Ca₂YTh₃Sb₆ (calcium yttrium thorium antimonide) (space group C2/m), temperature: 1200; PET-MAD; difference between the highest and lowest coefficients of linear thermal expansion along the lattice axes over 300–1200 K, from molecular dynamics with a universal machine-learning interatomic potential: 4.9 10⁻⁶/K
intermetallic Mg₇Pt₂₃Au₄ (space group Cmmm), temperature: 1200; PET-MAD; difference between the highest and lowest coefficients of linear thermal expansion along the lattice axes over 300–1200 K, from molecular dynamics with a universal machine-learning interatomic potential: 4.3 10⁻⁶/K